Simulation summary

crystal; symmetry; case; theory; remark; result
4Hb-tantalum diselenide; -; Au dopant on a Ta site (site 1 of 2), 6.25% Au; r2SCAN+D3(BJ); doubtful: the cells may differ in a second way, such as a distortion that only some of them made, so their differences needn't come from the stated change; density of states within about 0.4 eV of the Fermi level 0.512 states/eV per atom
BaPdSn; #198; -; MS-PBEl; -; density of states within about 0.4 eV of the Fermi level 0.361 states/eV per atom
SrAg3Ga; #107; -; HISS; -; density of states within about 0.4 eV of the Fermi level 0.365 states/eV per atom
PdTa2S4Te2; #12; -; DFT-LDA; -; density of states within about 0.4 eV of the Fermi level 0.219 states/eV per atom
Nb2W2SeTe7; #156; Bi dopant on a Te site (site 6 of 7), 1 in 21; DFT-LDA; -; density of states within about 0.4 eV of the Fermi level 0.510 states/eV per atom
Ta3Ge2; P4/mbm; neutral C interstitial, 30-atom cell; HSE06 hybrid DFT; -; density of states within about 0.4 eV of the Fermi level 0.425 states/eV per atom
Sc8N5; #166; neutral Sc-site vacancy (site 1 of 4), 52-atom cell; DFT (PBEsol); -; density of states within about 0.4 eV of the Fermi level 0.489 states/eV per atom
Mg2ScNi9; #166; -; DFT (PBEsol); -; "density of states within about 0.4 eV of the Fermi level 1.055 states/eV per atom; spin polarisation near the Fermi level -12.06 %; largest spin moment on one atom 0.181 μB"
Mn2PtNi5; #55; neutral Pt-site vacancy, 32-atom cell; optPBE-vdW; -; "density of states within about 0.4 eV of the Fermi level 1.185 states/eV per atom; spin polarisation near the Fermi level 13.65 %; net spin moment of the cell 36.45 μB; largest spin moment on one atom 3.283 μB"
In3Te4; #215; -; r2SCAN+D3(BJ); -; density of states within about 0.4 eV of the Fermi level 0.526 states/eV per atom
Ta4MoSSe9; Cm; Bi substituting for Se (site 9 of 9), 1 in 27; optB86b-vdW; -; density of states within about 0.4 eV of the Fermi level 0.660 states/eV per atom
Mg4Ag3Ge; R-3m; neutral Ag vacancy (14-fold site), 32-atom cell; DFT-LDA; -; density of states within about 0.4 eV of the Fermi level 0.281 states/eV per atom
Mo5B2P; #69; C dopant on a B site, 1 in 8; r2SCAN meta-GGA; -; density of states within about 0.4 eV of the Fermi level 0.624 states/eV per atom
L12 AuCu3; #221; Y dopant on an Au site, 1 in 8; vdW-DF3-opt1; -; density of states within about 0.4 eV of the Fermi level 0.320 states/eV per atom
Y3NiAl3Ge2; P31m; Si substituting for Ge, 1 in 6; AM05; -; density of states within about 0.4 eV of the Fermi level 0.448 states/eV per atom
Ti5In3; #193; Mg dopant on an In site, 1 in 12; HSE06 hybrid DFT; -; density of states within about 0.4 eV of the Fermi level 0.795 states/eV per atom
CoPdAs6; #12; neutral Pd-site vacancy, 32-atom cell; HSE06 hybrid DFT; -; density of states within about 0.4 eV of the Fermi level 0.215 states/eV per atom
V3Mn2Al2; #166; -; r2SCAN meta-GGA; doubtful; "density of states within about 0.4 eV of the Fermi level 0.664 states/eV per atom; spin polarisation near the Fermi level 19.19 %; largest spin moment on one atom 2.881 μB"
Sn2Te3; R-3m; Se substituting for Te (3-fold site), 1 in 21; MS-B86bl; -; density of states within about 0.4 eV of the Fermi level 0.467 states/eV per atom
Ti2InN; #194; Ag dopant on a Ti site, 1 in 16; DFT (PBEsol); -; density of states within about 0.4 eV of the Fermi level 0.488 states/eV per atom
LaOs2B2; #70; Ga dopant on a B site, 1 in 12; rev-vdW-DF2; -; density of states within about 0.4 eV of the Fermi level 0.473 states/eV per atom
Ti4Al; #15; Tl dopant on an Al site, 1 in 6; r2SCAN+SOC; doubtful: the average over energy may be far from the value at the Fermi level itself, and can even change the other way; density of states within about 0.4 eV of the Fermi level 1.198 states/eV per atom
TiNb2Mo5; #139; Hf dopant on a Ti site, 1 in 4; HISS; -; density of states within about 0.4 eV of the Fermi level 0.646 states/eV per atom
CaPd12; #191; -; optB86b-vdW; -; density of states within about 0.4 eV of the Fermi level 1.436 states/eV per atom
LaTi2Rh2; #139; Ba dopant on a La site, 1 in 5; DFT (PBEsol); -; density of states within about 0.4 eV of the Fermi level 0.907 states/eV per atom
Co2AuSi4; #166; Ag dopant on an Au site, 1 in 4; vdW-DF-C09; -; density of states within about 0.4 eV of the Fermi level 0.381 states/eV per atom
Sr2LaCu9; #12; neutral Cu-site vacancy (site 3 of 3), 36-atom cell; r2SCAN meta-GGA; -; density of states within about 0.4 eV of the Fermi level 0.511 states/eV per atom
BaCa2LaNi; #123; -; r2SCAN-L; -; density of states within about 0.4 eV of the Fermi level 0.959 states/eV per atom
Mg14YSn; #187; neutral Mg-site vacancy (next to 10 Mg and 2 Sn), 32-atom cell; DFT-LDA; -; density of states within about 0.4 eV of the Fermi level 0.530 states/eV per atom
MgLaRhSi2; I-4m2; Zn substituting for Si, 1 in 10; HSE06 hybrid DFT; -; density of states within about 0.4 eV of the Fermi level 0.419 states/eV per atom
ordered Zr0.5Ti0.5Se2; #10; -; DFT-LDA; -; density of states within about 0.4 eV of the Fermi level 0.293 states/eV per atom
Hf5AlSn2; C2/c; neutral Al vacancy, 32-atom cell; HSE06 hybrid DFT; -; density of states within about 0.4 eV of the Fermi level 0.697 states/eV per atom